Crystal & Case & Functional & Remark & Result \\
\hline
sulfur incorporated at one Si lattice site 4.5 Å beneath the CoSi2(111) surface (Si-terminated) & - & rev-vdW-DF2 & this method missed its lab check on pure metals; the thin clean slab is slightly more stable with its upper planes slid & substitution energy (S taken from gaseous H2S minus H2, Si returned to solid Si) 0.80 eV; segregation energy (from the like site 6.1 Å deep, negative if this site is favored) 0.01 eV \\
Al/Sc-terminated Al3Sc(111) with one Sc atom 0.2 Å below the surface replaced by Si & - & BEEF-vdW on rescaled rev-vdW-DF2 geometries & the same calculation in rev-vdW-DF2 missed its lab check on pure metals & substitution energy (Si taken from solid Si, Sc returned to solid Sc) 2.34 eV; segregation energy (from the like site 4.9 Å deep, negative if this site is favored) -0.79 eV \\
Ge in place of one Al atom 1.1 Å below the Al-terminated Al3Ta(110) surface & - & rev-vdW-DF2 & this method missed its lab check on pure metals & substitution energy (Ge taken from solid Ge, Al returned to solid Al) 0.22 eV; segregation energy (from the like site 4.0 Å deep, negative if this site is favored) -0.18 eV \\
N in place of one Ru atom 2.3 Å below the stepped Ru(10-15) surface & N relaxes off the site & BEEF-vdW on rescaled rev-vdW-DF2 geometries & the same calculation in rev-vdW-DF2 missed its lab check on pure metals & substitution energy (N taken from gaseous NH3 minus 3/2 H2, Ru returned to solid Ru) 2.22 eV; segregation energy (from the like site 3.9 Å deep, negative if this site is favored) -1.53 eV \\
In_Rh substitutional defect 3.3 Å beneath the Si-terminated MnP-type RhSi(011) surface & unit cell with b < a < c & RPBE on rescaled rev-vdW-DF2 geometries & the same calculation in rev-vdW-DF2 missed its lab check on pure metals; a whole plane shifted sideways, so it may depend on the slab's size & substitution energy (In taken from gaseous InH3 minus 3/2 H2, Rh returned to solid Rh) 1.03 eV \\
F substituting for one Ir atom at a depth of 4.4 Å in Ir(111) & - & RPBE on rescaled rev-vdW-DF2 geometries & the same calculation in rev-vdW-DF2 missed its lab check on pure metals & substitution energy (F taken from gaseous HF minus ½ H2, Ir returned to solid Ir) 4.83 eV \\
one In-for-Si substitution 4.4 Å deep in tetragonal WSi2(112) with Si termination & - & BEEF-vdW on rescaled rev-vdW-DF2 geometries & the same calculation in rev-vdW-DF2 missed its lab check on pure metals & substitution energy (In taken from gaseous InH3 minus 3/2 H2, Si returned to solid Si) 0.58 eV \\
one B-for-Si substitution 4.4 Å deep in tetragonal MoSi2(112) with Si termination & - & rev-vdW-DF2 & this method missed its lab check on pure metals & substitution energy (B taken from gaseous BH3 minus 3/2 H2, Si returned to solid Si) 0.70 eV \\